First-principles data

1. Sr2CeYCu2RuO10 (I4mm), 99Ru Mössbauer spectrum: r²SCAN isomer shift (IS) at the Ru site relative to Ru metal 0.02 mm/s, signed quadrupole coupling constant (QCC) of Ru -0.91 mm/s, electric field gradient (EFG) Vzz at ruthenium nuclei -11.7 ×10²¹ V/m², EFG asymmetry parameter η at the Ru site 0.00
2. C9H13ClO4 (No. 4): r2SCAN+rVV10 me*[010] 2.2 m_0, me* at 16° from the (100) plane normal 14 m_0, effective mass mn* for electrons 16° away from the c axis 38 m_0
3. Na4Cd2Si3O10 (No. 15): r²SCAN first-neighbor distance r(Si–O) 1.60 Å, first-neighbor distance r(Cd–O) 2.23 Å, first-neighbor distance r(Na–O) 2.23 Å
4. Y5SiS5 (No. 12): r²SCAN width of the hyperbolic region 0.14 eV, mean ε2 over 800–2500 nm (interband only, no Drude term) 2.0
5. Li2YIn (Fm-3m): r²SCAN intensity reflection coefficient at 450 nm 46 %, intensity reflection coefficient at 550 nm 45 %, intensity reflection coefficient at 633 nm 42 %, intensity reflection coefficient at 650 nm 42 %
6. Ca2Bi2Se5 (No. 164): r2SCAN shifted to the HSE06 gap+SOC static refractive index n(0) 3.33, ε∞ 11.1, n at 589 nm 3.72, double refraction at long wavelengths 0.300, birefringence Δn at 589 nm 0.120, direct-transition absorption onset at α = 1 × 10⁴ cm⁻¹ 0.84 eV
7. KCe2Se3 (P63/mmc): r2SCAN+rVV10 first-neighbor distance r(Ce–Se) 2.97 Å, first-neighbor distance r(K–Se) 3.30 Å
8. CsK2TiBr6 (No. 1): r2SCAN+U+rVV10 volume per atom 37.7 Å^3/atom